According to r²SCAN, Ca₃Al₂P₄ [C2/c, No. 15] has an incompressibility of 62 GPa.